Simulation summary

At the RPBE on r²SCAN+rVV10 geometries level, a short-circuited Pd(111)/wurtzite Zn0.67Mg0.33O(0001)/Pd(111) capacitor (single-domain film of 8 cation layers, minority cations ordered in zigzag chains, sharp interfaces, fcc Pd electrodes strained to the film lattice) (remark: not checked against measurements; sensitive to spin) shows an out-of-plane electric field E_film (negative if opposed to the polarization P) of 1.0 MV/cm.

At the TASK on r²SCAN+rVV10 geometries level, a shorted capacitor of polar (Pca21) Hf0.5Zr0.5O2 (001) between Zr-ended ZrB2(0001) electrodes (8 cation planes thick, ordered alloy, AlB2-type ZrB2 strained to fit the film, abrupt single-domain model, polarization counted from cubic fluorite) (remark: not checked against measurements; the film became distorted at an interface) shows an out-of-plane electric field E_film (negative if opposed to the polarization P) of -4.6 MV/cm.

According to LDA on r²SCAN+rVV10 geometries, a shorted FeCAP made of (001)-oriented Pca21 Hf0.5Zr0.5O2 and W(110) electrodes (8-cation-layer monodomain film, cation-ordered, biaxially strained by -2%, sharp interfaces, bcc W electrodes strained to the film lattice, P referenced to cubic fluorite) (remark: not checked against measurements) has an out-of-plane electric field E_film (negative if opposed to the polarization P) of 2.0 MV/cm.

According to r²SCAN+rVV10, a shorted capacitor of polar (Pca21) Hf0.5Zr0.5O2 (001) on Ti-ended TiN(111) and under Ir(111) (8 cation planes thick, ordered alloy, rock-salt TiN and fcc Ir strained to fit the film, abrupt single-domain model, polarization counted from cubic fluorite, polarized toward the top interface) (remark: not checked against measurements; the top electrode is strained by up to 6.9%) has an out-of-plane electric field E_film (negative if opposed to the polarization P) of 10.2 MV/cm.

According to LDA on r²SCAN+rVV10 geometries, a shorted FeCAP made of (001)-oriented Pca21 Hf0.5Zr0.5O2 and Mo(110) electrodes (8 cation monolayers, ordered alloy, bcc Mo epitaxially strained to the film, abrupt interfaces, single domain, cubic fluorite reference for P, modified top interface (outermost cations all La, 1/2 O vacancies per outermost cation), P directed from the film into the top electrode) (remark: not checked against measurements) has an out-of-plane electric field E_film (negative if opposed to the polarization P) of -0.2 MV/cm.

At the PBEsol on r²SCAN+rVV10 geometries level, a tetragonal BaTiO3(001) thin film (space group P4mm) with platinum (001) top and bottom electrodes shorted together (17 cation planes thick, ending in TiO2, fcc Pt strained to fit the film, abrupt single-domain model, with Sn in place of all the outermost cations at its top interface, polarized toward the top interface, reached by spontaneous reversal from the opposite polarity) (remark: not checked against measurements) shows an out-of-plane electric field E_film (negative if opposed to the polarization P) of 2.9 MV/cm.

According to RPBE on r²SCAN+rVV10 geometries, the Ir(111)/Pca2_1-Hf0.5Zr0.5O2(111)/Ir(111) junction in short circuit (6 cation planes thick, ordered alloy, fcc Ir strained to fit the film, abrupt single-domain model, polarization counted from cubic fluorite, with 1/2 O added and 1/2 H added for each outermost cation at its top interface, polarized toward the top interface) (remark: not checked against measurements) has an out-of-plane electric field E_film (negative if opposed to the polarization P) of 4.2 MV/cm.

At the TASK on r²SCAN+rVV10 geometries level, a shorted FeCAP made of (111)-oriented Pca21 ZrO2 and Ru(0001) electrodes (6 cation planes thick, hcp Ru strained to fit the film, abrupt single-domain model, polarization counted from cubic fluorite, with 1 O removed for each outermost cation at its top interface, polarized away from the top interface) (remark: not checked against measurements) shows an out-of-plane electric field E_film (negative if opposed to the polarization P) of 3.1 MV/cm.